Calculated properties

amorphous GeO2, reaction Ge-O + CH3OH → Ge-OCH3 + H-O of one molecule with one Ge-O bond, at one 1.76 Å bond picked as typical, with the attacked Ge bonded to 4 O, and the leaving O to 2 Ge at an angle of 126° to the bond, before the molecule comes / r²SCAN+rVV10 (remark: a learned potential made the glass) / Bader atomic charge Q of the attacked germanium centre 2.48 e / Bader charge on the leaving O atom -1.25 e